DFT results

We ran DFT-r2SCAN on the O2Sb3Sr6 (101) surface (#139) (d_slab = 4.9 Å) and found that its E_vac − EF is 2.99 eV.
When the (101) face of ruthenium iridium silicide (Ru2IrSi3) (#123) (d_slab = 11.2 Å) is calculated with mBEEF, the N(E) within ~0.2 eV of EF is 0.257 states/eV per atom.